DFT results

Crystal & Symmetry & Functional & Result \\
\hline
bismuth titanium oxide Bi2TiO5 & Cmcm, orthorhombic & r²SCAN shifted to the HSE06 gap & threshold energy for direct absorption of 10 per micrometer 3.80 eV \\
rubidium gold bromide Rb2AuBr & Cmcm, orthorhombic & r²SCAN+rVV10 shifted to the HSE06 gap & threshold energy for direct absorption of 10 per micrometer 2.02 eV; α_dir(589 nm) 10 per μm \\
C3H2KN5O5 & P21/c & r²SCAN+rVV10 shifted to the HSE06 gap & threshold energy for direct absorption of 10 per micrometer 3.94 eV \\
sodium lead plutonium sulfide Na2PbPuS4 & P2/m, monoclinic & r²SCAN shifted to the HSE06 gap & threshold energy for direct absorption of 10 per micrometer 2.96 eV \\
Cs2MoI4Cl2 & P-1, triclinic & r²SCAN+U+rVV10 shifted to the HSE06 gap & threshold energy for direct absorption of 10 per micrometer 0.69 eV \\
NaGaSbH & P3m1, trigonal & r²SCAN shifted to the HSE06 gap & threshold energy for direct absorption of 10 per micrometer 2.62 eV \\
FrHgPo & Immm, orthorhombic & r²SCAN+rVV10 shifted to the HSE06 gap & threshold energy for direct absorption of 10 per micrometer 1.44 eV \\
Rb2PuI4Cl2 & P-1, triclinic & r²SCAN+rVV10 shifted to the HSE06 gap & threshold energy for direct absorption of 10 per micrometer 2.58 eV \\
barium nitridoborate (Ba3B2N4) & Immm, orthorhombic & r²SCAN shifted to the HSE06 gap & threshold energy for direct absorption of 10 per micrometer 4.03 eV \\
GeTeSe & P1, triclinic & r²SCAN+rVV10 shifted to the HSE06 gap & threshold energy for direct absorption of 10 per micrometer 1.91 eV \\
barium chromium niobium sulfide Ba4Cr2NbS9 & P321, trigonal & r²SCAN shifted to the HSE06 gap & threshold energy for direct absorption of 10 per micrometer 3.13 eV \\
C34H22S4 & C2/m, monoclinic & r²SCAN+rVV10 shifted to the HSE06 gap & threshold energy for direct absorption of 10 per micrometer 1.77 eV \\